Computed values

According to PBEsol, ordered Ga$_{0.5}$Al$_{0.5}$P (Pmm2) has a volume of 20.3 Å³ per atom. At the r2SCAN+D3(BJ) level, HLaO (R$\bar{3}$m) shows a volume of 15.6 Å³ per atom. At the SCAN level, Ru2PtAl3 (Cmmm) (at 1.5 GPa) shows a volume of 13.1 Å³ per atom. At the AM05 level, Sr3CaMg2Se6 (C2) shows a volume of 26.2 Å³ per atom.